Calculations on the band of the bend of CH bonded to two C and Ru (mixed with the C-C stretch of CH bonded to two C and Ru; wag of CH2 bonded to two C; the highest in wavenumber of 8 such; 2 modes per cell) at the reacting site after the step Ru(chd)(CO)3 → Ru(chd)(CO)2* + CO (chd = 1,3-cyclohexadiene) on α-cristobalite SiO2(101) with 4.9 single silanols per nm² (1.6 nm² cell) with PBEsol (remark: not checked against measurements; the product may have lower forms) yield an absolute IR intensity A per cell (E-field perpendicular to the surface) of 4.7 km/mol.